Relaxed structures from a DFT study of these cases:
- an O vacancy with added N near the interface of HfO2 on GaN(0001)
- an O vacancy near the interface of HfO2 on GaN(0001)

They can include metastable forms and reference structures, such as a clean host or a free molecule. Learned potentials proposed many of the starting structures, and made any amorphous part.

A periodic cell (Ga75H4Hf36N76O72, charge +2, net moment 1 μB), relaxed in r2SCAN:
263
Lattice="11.4785 0 0 -0.4415 11.47 0 0.3635 -0.1144 23.3649" pbc="T T T"
N 6.711 0.429 0.074
N 8.948 2.608 0.1
N 5.772 3.393 0.068
N 2.558 3.981 0.107
N 4.886 6.386 0.105
N 1.807 7.022 0.093
N 10.239 7.871 0.09
N 0.971 10.264 0.123
N 0.552 1.59 0.212
N 10.961 4.721 0.151
N 6.967 8.634 0.169
N 7.991 5.649 0.275
N 9.306 10.929 0.313
N 3.648 1.002 0.396
N 4.078 9.386 0.373
Ga 4.361 4.57 0.704
Ga 0.541 8.429 0.692
Ga 8.808 9.076 0.689
Ga 8.478 0.861 0.784
Ga 10.725 2.918 0.838
Ga 7.539 3.797 0.776
Ga 1.241 5.269 0.768
Ga 9.819 6.108 0.818
Ga 3.504 7.544 0.849
Ga 5.874 10.113 0.785
Ga 5.379 1.65 0.856
Ga 2.218 2.228 0.91
Ga 2.696 10.68 0.858
Ga 6.61 6.854 0.958
Ga -0.372 11.395 0.993
N 8.43 0.775 2.746
N 7.542 3.835 2.75
N 4.414 4.596 2.708
N 1.329 5.343 2.744
N 0.482 8.413 2.698
N 8.841 9.15 2.697
N 5.774 9.987 2.745
N 5.348 1.564 2.793
N 10.648 3.021 2.812
N 9.746 6.123 2.773
N 6.631 6.875 2.848
N 3.545 7.643 2.785
N 2.685 10.697 2.806
N 2.233 2.281 2.853
N 11.065 11.43 2.897
Ga 6.668 0.292 3.41
Ga 3.585 1.015 3.417
Ga 8.86 2.553 3.396
Ga 5.762 3.359 3.387
Ga 2.666 4.093 3.389
Ga 11.058 4.833 3.396
Ga 7.992 5.607 3.421
Ga 4.852 6.353 3.421
Ga 1.761 7.127 3.389
Ga 10.189 7.916 3.37
Ga 7.095 8.683 3.395
Ga 4.016 9.431 3.408
Ga 0.933 10.149 3.439
Ga 9.263 10.922 3.397
Ga 0.47 1.764 3.472
N 5.754 3.337 5.344
N 10.178 7.924 5.346
N 6.654 0.259 5.355
N 3.567 1.013 5.367
N 0.454 1.786 5.447
N 8.84 2.551 5.364
N 2.669 4.103 5.353
N 11.054 4.865 5.367
N 7.97 5.626 5.369
N 4.866 6.385 5.368
N 1.776 7.145 5.356
N 7.087 8.68 5.352
N 4.002 9.433 5.361
N 0.917 10.177 5.39
N 9.274 10.945 5.354
Ga 2.268 2.313 5.942
Ga 8.414 0.755 5.999
Ga 5.335 1.539 5.974
Ga 10.584 3.104 5.966
Ga 7.517 3.843 5.978
Ga 4.435 4.606 5.993
Ga 1.345 5.369 6
Ga 9.731 6.151 5.997
Ga 6.634 6.901 5.998
Ga 3.541 7.657 6.004
Ga 0.454 8.403 6.03
Ga 8.844 9.173 6.021
Ga 5.764 9.944 5.999
Ga 2.681 10.701 6.014
Ga 11.039 11.423 5.959
N 5.322 1.527 7.918
N 2.237 2.314 7.929
N 7.522 3.843 7.923
N 4.431 4.604 7.939
N 5.752 9.941 7.944
N 11.48 0 7.954
N 8.418 0.745 7.952
N 10.596 3.114 7.993
N 1.349 5.375 7.968
N 9.722 6.156 7.961
N 6.628 6.909 7.961
N 3.535 7.665 7.966
N 0.445 8.426 7.993
N 8.846 9.197 7.981
N 2.66 10.716 7.968
Ga 0.453 1.802 8.188
Ga 8.799 2.536 8.535
Ga 5.754 3.311 8.534
Ga 6.635 0.243 8.576
Ga 3.562 1.035 8.57
Ga 2.679 4.092 8.572
Ga 11.06 4.934 8.601
Ga 7.952 5.63 8.58
Ga 4.861 6.391 8.596
Ga 1.781 7.162 8.624
Ga 7.077 8.694 8.632
Ga 3.999 9.445 8.607
Ga 0.894 10.217 8.615
Ga 10.15 7.93 8.654
Ga 9.296 10.959 8.665
N 6.64 0.236 10.513
N 3.532 1.071 10.495
N 8.797 2.519 10.482
N 5.756 3.289 10.457
N 2.698 4.05 10.508
N 7.936 5.614 10.532
N 11.07 4.965 10.594
N 4.834 6.387 10.562
N 1.766 7.152 10.606
N 10.147 7.943 10.611
N 7.066 8.71 10.582
N 3.98 9.463 10.562
N 0.861 10.261 10.557
N 9.335 10.97 10.625
Ga 10.474 3.231 10.973
Ga 8.385 0.705 11.142
Ga 7.479 3.815 11.075
Ga 4.481 4.568 11.135
Ga 6.624 6.924 11.144
Ga 2.653 10.756 11.112
Ga 5.343 1.529 11.159
Ga 1.435 5.318 11.168
Ga 3.538 7.696 11.203
Ga 0.434 8.472 11.17
Ga 2.351 2.343 11.312
Ga 9.648 6.197 11.285
Ga 5.73 9.977 11.278
N 0.368 1.864 11.435
Ga 8.813 9.19 11.356
Ga 11.035 11.386 11.481
N 10.909 2.528 12.646
O 5.428 1.279 12.949
O 7.628 3.65 12.931
O 4.859 4.232 12.934
H 8.809 9.273 12.907
O 2.503 11.071 12.892
O 8.343 0.586 13.045
O 2.114 5.237 12.954
O 6.434 6.904 12.985
O 0.678 8.58 13.035
O 9.293 6.255 13.067
O 3.424 7.871 13.089
O 5.675 9.941 13.135
O 2.704 2.421 13.158
O -0.109 11.351 13.337
Hf 8.992 2.393 13.851
Hf 1.607 6.999 13.918
Hf 0.843 1.81 14.021
Hf 6.497 5.091 14.065
Hf 4.028 0.789 14.192
Hf 5.161 8.023 14.207
Hf 3.421 4.283 14.365
Hf 1.332 10.119 14.397
O 4.767 6.028 14.629
Hf 6.951 11.057 14.579
O 0.038 5.948 14.695
O 9.249 4.039 14.957
Hf 9.515 6.162 15
O 6.859 8.979 14.968
O 3.255 10.357 15.117
O 2.046 0.733 15.222
O 10.583 1.772 15.311
O 1.554 3.333 15.259
O 7.874 1.721 15.443
O 4.089 2.498 15.491
O 2.487 5.855 15.455
O 7.525 6.229 15.539
O 1.549 8.215 15.524
O 5.687 0.372 15.552
O 6.097 4.066 15.75
O 8.616 10.702 15.836
O -0.024 10.112 15.877
O 9.767 7.916 16.214
O 4.359 8.323 16.175
Hf 0.758 4.906 16.337
Hf 7.918 8.836 16.625
Hf 10.784 0.13 16.671
Hf 6.08 2.197 16.692
Hf 9.439 3.099 16.845
O 10.004 5.234 16.864
Hf 4.291 10.356 16.853
Hf 2.591 2.165 17.043
Hf 3.045 7.087 17.041
O 6.311 10.12 17.147
Hf 0.055 8.539 17.227
O 4.717 5.817 17.328
O 2.479 4.32 17.406
Hf 6.755 5.418 17.402
O 0.897 1.177 17.55
O 7.618 3.411 17.541
O 11.417 3.587 17.628
O 0.763 6.531 17.568
O 3.611 0.455 17.694
O 7.009 7.453 17.848
O 2.094 8.841 17.912
O 9.859 1.404 18.003
O 4.489 2.775 18.102
O 10.7 10.171 18.219
O 6.169 0.876 18.351
O 8.276 9.538 18.649
Hf 3.912 4.669 18.797
O 8.463 5.72 18.828
Hf 10.449 5.548 18.855
O 4.474 9.825 18.856
O 10.391 7.603 19.117
Hf 11.575 2.224 19.188
O 5.947 4.767 19.231
O 3.207 6.724 19.159
Hf 6.447 10.524 19.155
O 2.197 2.646 19.33
Hf 4.352 1.065 19.615
Hf 8.041 7.549 19.637
O 10.114 3.667 19.654
Hf 2.906 8.951 19.745
Hf 9.694 10.441 19.958
O 11.403 0.556 20.342
O 2.364 10.75 20.328
O 8.398 0.114 20.425
O 6.497 8.823 20.359
O 5.749 -0.014 20.748
O 5.566 2.439 20.695
O 1.4 5.103 20.704
O 1.375 7.873 20.797
O 3.958 4.674 20.954
O 9.074 8.716 21.018
Hf 6.205 4.32 21.14
O 10.101 5.861 21.079
O 6.962 6.388 21.148
O 11.221 9.834 21.237
O 0.256 2.84 21.302
O 7.969 3.34 21.261
Hf 2.683 6.426 21.349
Hf 10.873 7.797 21.298
O 4.018 8.054 21.301
O 2.987 1.458 21.377
Hf 2.195 3.326 21.411
Hf 7.124 1.28 21.47
Hf 1.45 -0.048 21.618
Hf 10.029 3.89 21.672
Hf 5.92 7.886 21.973
H 8.267 5.753 22.644
H 3.934 0.98 22.739
H 9.778 10.844 22.667

A periodic cell (Ga75H4Hf36N76O72, charge +3), relaxed in r2SCAN:
263
Lattice="11.4785 0 0 -0.4415 11.47 0 0.3635 -0.1144 23.3649" pbc="T T T"
N 6.716 0.436 0.078
N 8.96 2.616 0.126
N 5.776 3.41 0.085
N 2.573 3.991 0.112
N 4.884 6.404 0.13
N 1.829 7.034 0.108
N 10.249 7.878 0.097
N 1 10.271 0.118
N 10.974 4.733 0.183
N 6.984 8.647 0.196
N 4.15 9.367 0.228
N 0.554 1.615 0.258
N 8.001 5.655 0.282
N 9.318 10.935 0.312
N 3.664 0.997 0.385
Ga 4.369 4.598 0.711
Ga 0.547 8.435 0.689
Ga 8.808 9.082 0.695
Ga 8.477 0.863 0.786
Ga 7.541 3.811 0.784
Ga 1.259 5.283 0.78
Ga 9.823 6.125 0.83
Ga 5.841 10.103 0.813
Ga 2.787 10.624 0.791
Ga 5.392 1.66 0.855
Ga 2.252 2.237 0.902
Ga 10.719 2.942 0.877
Ga 6.618 6.875 0.947
Ga 3.533 7.617 0.86
Ga -0.363 11.377 0.975
N 4.42 4.605 2.716
N 0.492 8.421 2.698
N 8.858 9.162 2.706
N 8.443 0.786 2.751
N 5.36 1.572 2.794
N 2.245 2.287 2.845
N 10.655 3.034 2.835
N 7.55 3.845 2.759
N 1.338 5.351 2.754
N 9.754 6.135 2.785
N 6.641 6.885 2.848
N 3.552 7.653 2.799
N 5.8 10.003 2.776
N 2.71 10.695 2.772
N 11.079 11.441 2.88
Ga 6.683 0.297 3.422
Ga 3.6 1.003 3.404
Ga 8.863 2.561 3.409
Ga 5.77 3.366 3.392
Ga 2.677 4.098 3.395
Ga 11.067 4.848 3.412
Ga 7.997 5.618 3.428
Ga 4.865 6.362 3.421
Ga 1.778 7.136 3.396
Ga 10.202 7.927 3.379
Ga 7.111 8.69 3.401
Ga 4.04 9.437 3.405
Ga 0.966 10.157 3.421
Ga 9.276 10.932 3.401
Ga 0.486 1.768 3.474
N 5.757 3.346 5.346
N 6.661 0.273 5.366
N 3.57 1.02 5.356
N 0.459 1.794 5.44
N 8.845 2.561 5.372
N 2.67 4.109 5.355
N 11.057 4.874 5.376
N 7.973 5.635 5.374
N 4.871 6.394 5.367
N 1.779 7.154 5.36
N 10.182 7.934 5.351
N 7.094 8.687 5.358
N 4.007 9.443 5.361
N 0.923 10.189 5.375
N 9.282 10.957 5.355
Ga 2.271 2.318 5.945
Ga 8.419 0.765 6.009
Ga 5.338 1.55 5.977
Ga 10.588 3.111 5.975
Ga 7.519 3.853 5.985
Ga 4.437 4.617 5.995
Ga 1.347 5.379 6.008
Ga 9.732 6.161 6.006
Ga 6.637 6.912 6.005
Ga 3.544 7.668 6.006
Ga 0.457 8.414 6.03
Ga 8.848 9.184 6.027
Ga 5.769 9.956 6.002
Ga 2.686 10.71 6.012
Ga 11.045 11.433 5.964
N 5.321 1.533 7.917
N 2.237 2.318 7.925
N 7.522 3.849 7.926
N 4.431 4.611 7.936
N 5.754 9.947 7.944
N 11.483 0.007 7.954
N 8.42 0.751 7.957
N 10.597 3.118 7.995
N 1.348 5.38 7.969
N 9.721 6.163 7.964
N 6.628 6.915 7.963
N 3.535 7.671 7.963
N 0.445 8.434 7.989
N 8.847 9.205 7.983
N 2.66 10.722 7.962
Ga 0.454 1.808 8.206
Ga 8.8 2.541 8.543
Ga 5.754 3.317 8.536
Ga 6.636 0.248 8.579
Ga 3.562 1.039 8.571
Ga 2.68 4.096 8.571
Ga 11.058 4.939 8.605
Ga 7.951 5.635 8.586
Ga 4.861 6.396 8.599
Ga 1.782 7.168 8.624
Ga 7.078 8.699 8.638
Ga 4.001 9.449 8.608
Ga 0.896 10.222 8.617
Ga 10.151 7.936 8.658
Ga 9.298 10.965 8.672
N 6.638 0.238 10.513
N 3.528 1.071 10.492
N 8.792 2.522 10.487
N 5.753 3.293 10.455
N 2.695 4.049 10.501
N 7.93 5.617 10.534
N 11.064 4.968 10.594
N 4.829 6.389 10.559
N 1.762 7.153 10.6
N 10.142 7.946 10.611
N 7.063 8.712 10.585
N 3.979 9.464 10.56
N 0.86 10.26 10.553
N 9.332 10.972 10.628
Ga 10.469 3.235 10.978
Ga 8.381 0.706 11.15
Ga 7.474 3.818 11.081
Ga 4.475 4.571 11.133
Ga 6.618 6.927 11.148
Ga 2.651 10.757 11.11
Ga 5.339 1.533 11.155
Ga 1.43 5.317 11.16
Ga 3.532 7.697 11.205
Ga 0.431 8.473 11.168
Ga 2.346 2.342 11.309
Ga 9.642 6.201 11.29
Ga 5.726 9.981 11.283
N 0.365 1.86 11.425
Ga 8.81 9.192 11.362
Ga 11.034 11.383 11.48
N 10.911 2.518 12.64
O 5.425 1.286 12.941
O 7.624 3.647 12.934
O 4.855 4.232 12.928
O 2.103 5.225 12.941
H 8.805 9.275 12.911
O 2.502 11.064 12.888
O 6.42 6.902 12.986
O 0.669 8.572 13.029
O 8.335 0.579 13.051
O 9.275 6.258 13.068
O 3.415 7.864 13.086
O 5.668 9.94 13.138
O 2.699 2.414 13.152
O -0.107 11.337 13.332
Hf 8.994 2.386 13.847
Hf 1.59 6.983 13.907
Hf 0.838 1.792 14.019
Hf 6.491 5.087 14.066
Hf 4.033 0.778 14.185
Hf 5.153 8.03 14.204
Hf 3.402 4.264 14.351
Hf 1.335 10.104 14.394
O 4.753 6.018 14.623
Hf 6.96 11.045 14.596
O 0.023 5.937 14.692
O 9.262 4.032 14.948
Hf 9.503 6.159 15.001
O 6.859 8.971 14.969
O 3.262 10.343 15.107
O 2.057 0.725 15.219
O 1.542 3.318 15.248
O 10.582 1.752 15.301
O 2.469 5.826 15.441
O 5.69 0.371 15.547
O 7.888 1.723 15.458
O 4.09 2.493 15.477
O 7.511 6.233 15.542
O 1.554 8.198 15.506
O 6.108 4.057 15.747
O 8.617 10.686 15.845
O -0.016 10.105 15.877
O 9.757 7.909 16.215
O 4.365 8.313 16.167
Hf 0.736 4.885 16.331
Hf 7.904 8.813 16.64
Hf 10.777 0.114 16.671
Hf 6.078 2.194 16.686
Hf 9.418 3.079 16.833
Hf 4.289 10.344 16.848
O 9.958 5.228 16.874
Hf 2.595 2.145 17.018
Hf 3.031 7.072 17.005
O 6.311 10.124 17.138
Hf 0.044 8.523 17.223
O 4.71 5.796 17.301
O 2.459 4.281 17.393
Hf 6.752 5.412 17.404
O 0.896 1.179 17.545
O 0.743 6.516 17.538
O 7.61 3.405 17.554
O 11.38 3.582 17.63
O 3.614 0.445 17.69
O 6.991 7.443 17.87
O 2.086 8.829 17.876
O 9.859 1.395 18.005
O 4.486 2.768 18.093
O 10.685 10.155 18.215
O 6.168 0.877 18.351
O 8.258 9.525 18.66
Hf 3.894 4.672 18.781
O 4.477 9.794 18.842
Hf 10.422 5.54 18.853
O 8.442 5.711 18.868
O 3.137 6.672 19.093
O 10.416 7.585 19.125
Hf 11.577 2.208 19.183
O 5.93 4.777 19.229
Hf 6.439 10.52 19.152
O 2.194 2.653 19.346
Hf 4.368 1.085 19.598
O 10.147 3.656 19.695
Hf 7.983 7.536 19.691
Hf 2.897 8.907 19.702
Hf 9.681 10.43 19.954
O 11.417 0.536 20.325
O 2.363 10.709 20.302
O 8.397 0.12 20.424
O 6.484 8.859 20.4
O 5.742 -0.003 20.736
O 5.565 2.456 20.699
O 1.355 5.078 20.74
O 1.37 7.862 20.799
O 3.936 4.674 20.942
O 9.068 8.706 21.015
Hf 6.207 4.356 21.133
O 10.078 5.854 21.106
O 6.91 6.42 21.182
O 4.012 7.937 21.164
O 11.209 9.819 21.238
O 7.97 3.356 21.284
Hf 10.866 7.782 21.282
O 2.979 1.431 21.379
O 0.264 2.793 21.365
Hf 2.204 3.314 21.396
Hf 2.656 6.406 21.362
Hf 7.117 1.284 21.461
Hf 1.474 -0.096 21.574
Hf 10.031 3.89 21.69
Hf 5.826 7.98 22.015
H 3.966 0.97 22.726
H 8.277 5.761 22.65
H 9.782 10.839 22.664

A periodic cell (Ga75H4Hf36N76O72, net moment 1 μB), relaxed in r2SCAN:
263
Lattice="11.4785 0 0 -0.4415 11.47 0 0.3635 -0.1144 23.3649" pbc="T T T"
N 6.715 0.449 0.078
N 8.97 2.629 0.143
N 5.768 3.444 0.104
N 2.567 4.043 0.108
N 10.251 7.892 0.082
N 1 10.273 0.099
N 0.589 1.682 0.224
N 10.983 4.74 0.196
N 4.845 6.436 0.177
N 1.809 7.058 0.225
N 6.981 8.669 0.214
N 4.133 9.38 0.187
N 8.002 5.667 0.29
N 9.336 10.968 0.286
N 3.665 1.029 0.369
Ga 0.526 8.463 0.727
Ga 8.812 9.11 0.664
Ga 8.482 0.873 0.795
Ga 7.548 3.821 0.802
Ga 4.365 4.623 0.751
Ga 9.829 6.135 0.826
Ga 5.82 10.108 0.831
Ga 2.794 10.643 0.774
Ga 5.395 1.678 0.856
Ga 2.25 2.255 0.927
Ga 10.745 2.949 0.887
Ga 1.236 5.278 0.857
Ga 3.538 7.669 0.938
Ga -0.329 11.457 0.928
Ga 6.618 6.896 0.951
N 4.418 4.624 2.743
N 0.485 8.443 2.717
N 8.86 9.185 2.69
N 0.047 -0.009 2.845
N 8.446 0.801 2.752
N 5.362 1.589 2.794
N 10.655 3.048 2.837
N 7.553 3.859 2.767
N 1.335 5.359 2.8
N 9.755 6.148 2.784
N 5.793 10.022 2.787
N 2.705 10.718 2.758
N 2.258 2.311 2.853
N 6.641 6.903 2.855
N 3.549 7.679 2.852
Ga 6.687 0.317 3.421
Ga 3.595 1.028 3.412
Ga 8.873 2.575 3.418
Ga 5.772 3.381 3.398
Ga 2.675 4.108 3.432
Ga 11.054 4.851 3.432
Ga 7.997 5.637 3.429
Ga 4.865 6.387 3.435
Ga 1.764 7.156 3.413
Ga 10.189 7.948 3.373
Ga 7.111 8.72 3.393
Ga 4.031 9.476 3.419
Ga 0.951 10.194 3.419
Ga 9.295 10.953 3.391
Ga 0.486 1.782 3.464
N 10.176 7.945 5.344
N 9.291 10.978 5.35
N 6.662 0.293 5.364
N 3.568 1.041 5.363
N 0.461 1.803 5.401
N 8.854 2.575 5.375
N 5.766 3.362 5.351
N 2.665 4.115 5.381
N 11.051 4.87 5.384
N 7.975 5.649 5.378
N 4.871 6.41 5.377
N 1.771 7.165 5.372
N 7.096 8.711 5.355
N 4.01 9.463 5.368
N 0.916 10.214 5.375
Ga 11.493 0.014 5.999
Ga 8.424 0.783 6.004
Ga 5.336 1.565 5.971
Ga 2.233 2.316 5.984
Ga 10.618 3.088 6.018
Ga 7.535 3.861 5.99
Ga 4.436 4.627 5.986
Ga 1.332 5.385 6.014
Ga 9.743 6.166 5.999
Ga 6.641 6.934 5.991
Ga 3.54 7.685 5.993
Ga 0.45 8.438 6.012
Ga 8.854 9.208 6.015
Ga 5.771 9.978 5.999
Ga 2.681 10.727 5.999
N 5.328 1.559 7.914
N 2.212 2.321 7.927
N 7.53 3.87 7.941
N 4.428 4.635 7.924
N 6.623 6.95 7.948
N 5.749 9.98 7.95
N 2.664 10.728 7.946
N 11.476 0.033 7.953
N 8.41 0.774 7.953
N 10.608 3.096 7.979
N 1.318 5.385 7.977
N 9.733 6.172 7.953
N 3.524 7.689 7.951
N 0.434 8.44 7.969
N 8.845 9.219 7.975
Ga 3.555 1.056 8.523
Ga 5.747 3.347 8.519
Ga 2.668 4.101 8.529
Ga 7.96 5.68 8.546
Ga 6.639 0.284 8.587
Ga 0.453 1.806 8.594
Ga 8.834 2.557 8.561
Ga 11.019 4.887 8.619
Ga 4.853 6.421 8.565
Ga 1.765 7.176 8.593
Ga 10.146 7.944 8.642
Ga 7.077 8.734 8.621
Ga 3.995 9.463 8.595
Ga 0.884 10.236 8.563
Ga 9.29 10.991 8.65
N 3.552 1.067 10.445
N 5.74 3.354 10.45
N 6.627 0.291 10.539
N 8.797 2.544 10.506
N 2.687 4.087 10.468
N 7.942 5.705 10.485
N 4.822 6.427 10.521
N 0.875 10.243 10.499
N 0.453 1.816 10.562
N 10.999 4.894 10.612
N 1.74 7.16 10.569
N 10.131 7.953 10.602
N 7.06 8.765 10.572
N 3.982 9.466 10.56
N 9.295 11.011 10.622
Ga 7.505 3.898 10.952
Ga 5.304 1.583 11.115
Ga 2.246 2.311 11.078
Ga 4.445 4.62 11.08
Ga 1.347 5.32 11.064
Ga 6.609 6.972 11.09
Ga 0.418 8.489 11.122
Ga 2.647 10.769 11.059
Ga 8.369 0.763 11.21
Ga 10.556 3.089 11.157
Ga 3.503 7.696 11.186
Ga 11.511 0.021 11.251
Ga 9.654 6.191 11.295
Ga 8.819 9.229 11.346
Ga 5.726 10.026 11.255
O 7.496 4.028 12.789
O 5.179 1.522 12.911
O 1.731 5.184 12.896
O 6.345 6.985 12.923
H 8.789 9.309 12.897
O 2.515 10.999 12.858
O 2.287 2.407 12.985
N 10.29 2.665 12.981
O 4.56 4.491 12.964
O 0.629 8.584 12.989
O 0.286 0.007 13.125
O 9.403 6.28 13.113
O 3.363 7.78 13.085
O 5.638 10.056 13.138
O 8.16 0.704 13.157
Hf 1.497 6.989 13.891
Hf 8.292 2.616 13.98
Hf 0.454 1.781 14.103
Hf 2.978 3.988 14.079
Hf 6.286 5.186 14.058
Hf 5.185 8.252 14.094
Hf 3.94 0.747 14.177
Hf 1.285 10.125 14.347
Hf 7.043 11.042 14.784
O 0.011 5.929 14.932
O 4.9 6.352 14.864
O 6.97 8.93 14.932
O 6.458 3.416 15.016
Hf 9.458 6.03 15.031
O 1.952 0.723 15.105
O 9.374 3.899 15.062
O 3.188 10.336 15.136
O 1.363 3.26 15.292
O 2.536 5.71 15.282
O 3.94 2.525 15.431
O 5.62 0.397 15.472
O 7.463 5.977 15.547
O 1.476 8.202 15.451
O 10.565 1.628 15.557
O 7.924 1.507 15.74
O -0.084 10.089 15.798
O 8.707 10.594 15.912
O 4.494 8.443 16.114
O 9.689 7.787 16.192
Hf 0.89 4.913 16.469
Hf 5.971 2.208 16.616
Hf 3.846 6.635 16.58
Hf 7.958 8.773 16.663
Hf 10.81 0.03 16.793
Hf 9.361 2.913 16.927
Hf 4.302 10.405 16.851
O 6.374 10.178 17.024
Hf 2.567 2.134 17.074
O 5.128 5.221 17.125
Hf 0.12 8.464 17.137
O 9.296 5.113 17.167
O 2.573 4.323 17.379
O 0.892 1.173 17.603
O 7.448 3.279 17.552
O 11.279 3.667 17.608
O 3.546 0.433 17.696
Hf 7.176 5.347 17.666
O 0.349 6.417 17.682
O 7.099 7.408 17.939
O 1.866 8.904 17.943
O 4.482 2.729 18.108
O 6.065 0.757 18.245
O 9.863 1.303 18.161
O 10.703 10.034 18.231
O 3.469 6.647 18.612
O 8.252 9.55 18.689
O 4.525 9.656 18.742
Hf 3.974 4.634 18.879
Hf 10.32 5.489 18.917
Hf 6.438 10.509 19.124
Hf 11.559 2.208 19.232
O 2.179 2.675 19.297
O 5.969 4.821 19.335
O 8.342 5.672 19.345
O 10.17 7.537 19.282
Hf 2.935 8.667 19.539
Hf 4.397 1.076 19.607
O 10.043 3.575 19.685
Hf 7.989 7.617 19.837
Hf 9.723 10.423 19.967
O 8.407 0.121 20.419
O 11.489 0.518 20.363
O 2.551 10.472 20.37
O 6.465 8.909 20.462
O 5.771 -0.02 20.686
O 5.6 2.437 20.686
O 1.64 5.012 20.652
O 1.457 7.649 20.778
O 4.064 4.623 21.02
O 4.063 7.665 21.04
O 9.095 8.8 21.143
O 11.352 9.723 21.075
Hf 6.234 4.389 21.235
O 10.293 5.758 21.154
O 2.997 1.366 21.261
O 0.256 2.863 21.293
O 7.966 3.31 21.323
O 6.904 6.474 21.333
Hf 10.917 7.745 21.273
Hf 7.137 1.272 21.467
Hf 2.201 3.249 21.452
Hf 1.171 11.208 21.513
Hf 2.729 6.323 21.639
Hf 10.022 3.837 21.723
Hf 5.762 8.028 22.076
H 9.758 10.912 22.637
H 3.972 1.002 22.714
H 8.258 5.784 22.662
